Formula	Space group	Theory	Remark	Energy of mixing from PtOSe and PtOS in the P3m1 structure [meV/atom]
Pt4O4SeS3	P3m1	LDA	doubtful: it includes the strain energy of another functional's geometry	0.078